First-principles data

[DFT-r2SCAN] LiMg2AlS4 (lithium magnesium aluminum sulfide) (space group Pmn2_1): electron effective mass along the c axis = 0.31 m_0, me* along a = 0.32 m_0, electron effective mass along the b axis = 0.32 m_0
[DFT-r2SCAN] wurtsalt ZnZrN2 (space group P3m1): effective mass of electrons in the (001) plane = 0.97 m_0, electron effective mass along the c axis = 12 m_0
[r2SCAN+rVV10] HgCd4Se5 (mercury cadmium selenide) (space group R3m): effective mass of electrons in the (001) plane = 0.064 m_0, electron effective mass along the c axis = 0.078 m_0
[r2SCAN+U] NaCo(SO4)2 (space group C2/m): me* along a = 2.6 m_0, electron effective mass along the b axis = 5.1 m_0